Simulation summary

PET-OMat-S (machine-learned potential) run on MoPtNiAl3 (Amm2) finished: incompressibility = 167 GPa
MACE-MPA-0 (machine-learned potential) run on yttrium(III) nitride (No. 194) finished: incompressibility = 104 GPa
GGA-PBEsol run on B2 VRu finished: incompressibility = 276 GPa
GGA-PBEsol run on InGaAlN3 (P3m1) finished: incompressibility = 169 GPa
SevenNet-l3i5 (machine-learned potential) run on Mn₃GaP (No. 221) (remark: not the ground state) finished: incompressibility = 39 GPa
r2SCAN+rVV10 run on platinum finished: incompressibility = 284 GPa; vs experiment: bulk modulus 276.4 GPa (300 K, Vinet fit, shock compression)
SevenNet-0 (machine-learned potential) run on Mn2FePt9 (P4/mmm) finished: incompressibility = 225 GPa
EAM (force field) run on Fe₃Pt₂Ni₇ (No. 47) finished: incompressibility = 180 GPa